{"compound": "Pb3SnMgTe5", "space_group": "R3m", "system": "-3% uniaxial strain along [11-20], other dimensions held", "method": "hybrid DFT (HSE06)", "calculated bandgap energy [eV]": 0.65}